r2SCAN gives GdBiO2S in P3m1, #156 a d_NN(Gd–O) of 2.31 angstrom, a d_NN(Bi–O) of 2.34 angstrom and a d_NN(Gd–S) of 2.90 angstrom.
r²SCAN+U gives ZnFeVO4 in C2/m an elastic stiffness constant C11 of 280 GPa, an elastic stiffness constant C12 of 137 GPa, an elastic stiffness constant C13 of 130 GPa, an elastic stiffness constant C22 of 303 GPa, an elastic stiffness constant C23 of 125 GPa and an elastic stiffness constant C33 of 306 GPa.
r2SCAN gives Sr2Zn3GaGe4 in P-4m2, #115 an elastic stiffness constant C11 of 84.0 GPa, an elastic stiffness constant C12 of 67.5 GPa, an elastic stiffness constant C13 of 34.7 GPa, an elastic stiffness constant C33 of 126 GPa, an elastic stiffness constant C44 of 46.9 GPa and an elastic stiffness constant C66 of 30.9 GPa.
r2SCAN predicts that TiAl3-type Pd3Tl has a ρλ along the worst axis of 13.2 ×10⁻¹⁶ Ω m².
r2SCAN gives KGaP2O7 in P21/c, #14 a theoretical minimum direct band gap of 5.60 eV.
r2SCAN gives ZrPdAl in P63/mmc, #194 an absorptive part of the interband relative permittivity at 0.5 eV of 58, an absorptive part of the interband relative permittivity at 0.75 eV of 33, an absorptive part of the interband relative permittivity at 1 eV of 31, an absorptive part of the interband relative permittivity at 1.25 eV of 36, an absorptive part of the interband relative permittivity at 1.5 eV of 27 and an absorptive part of the interband relative permittivity at 2 eV of 19.
r2SCAN gives Rh2SiBi in Pmc21, #26 an absorptive part of the interband relative permittivity at 3 eV of 16 and an absorptive part of the interband relative permittivity at 5 eV of 11.
r2SCAN predicts that Co3GeN in Cmcm, #63 has an average partial charge on cobalt by Bader partitioning of 0.44 e, an average partial charge on germanium by Bader partitioning of -0.07 e and an average partial charge on nitrogen by Bader partitioning of -1.25 e.